Simulation summary

compound	space group	lab value	functional	bulk elastic modulus [GPa]
tetragonal NbGaCu₄O₈	I-4m2	-	PET-OMat-S (machine-learned potential)	70
trigonal Ti₂TaC₂N	P-3m1	-	PET-OMAD-S (machine-learned potential)	267
Ba3LaAs2	Immm	-	DFT (PBEsol)	34
trigonal ordered Ga₀.₅Al₀.₅Sb	P3m1	-	r2SCAN+D4	56
PtCoAl	P3m1	-	PET-OMat-S (machine-learned potential)	165
Heusler AlNi₂Ti	-	-	RPBE	152
hexagonal Co₆ZrSi₆	P6/mmm	-	GFN1-xTB (tight binding)	175
orthorhombic ordered Mg₀.₅Zn₀.₅O	Pmn2₁	-	SevenNet-l3i5 (machine-learned potential)	122
monoclinic Sn₂SeH₂	C2/m	-	rev-vdW-DF2	16
face-centered cubic aluminum	-	bulk modulus 72.2 GPa (isothermal)	DFT (PBEsol)	83
double perovskite cesium sodium scandium chloride	-	-	DFT (PBE)	19
orthorhombic ordered Sc₀.₅In₀.₂₅Al₀.₂₅N	Cmmm	-	PET-OMat-S (machine-learned potential)	193